Calculated properties

When an O atom (bonded to 1 Ga and 3 Zn; 3.66 Å from the defect) at an O vacancy holding two H (charge 0; as two H on metals; the missing O was bonded to 1 Ga and 2 Zn; nearest metals Zn at 1.7 Å, Ga at 2.2 Å, Zn at 2.6 Å, Zn at 3.3 Å and Ga at 3.7 Å) in low-density amorphous InGaZnO$_{4}$ (5.53 g/cm³) is calculated with HSE06 on r2SCAN geometries (remark: such values missed their lab check; a learned potential made the glass; includes a lasting rearrangement of the glass), the ¹⁷O QCC (C_Q) is 2.27 MHz.